{"compound": "hexagonal ScNi4B", "space_group": "P6/mmm", "method": "r2SCAN meta-GGA", "G [GPa]": 85.2, "elastic modulus [GPa]": 222}
{"compound": "monoclinic RbTaOF4", "space_group": "C2/m", "method": "r2SCAN+rVV10", "G [GPa]": 29, "elastic modulus [GPa]": 70}
{"compound": "hexagonal HfBe2", "space_group": "P6/mmm", "method": "r2SCAN meta-GGA", "G [GPa]": 111, "elastic modulus [GPa]": 259}
{"compound": "rhombohedral K2SrCr2O8", "space_group": "R-3m", "method": "r2SCAN+rVV10", "G [GPa]": 23, "elastic modulus [GPa]": 59}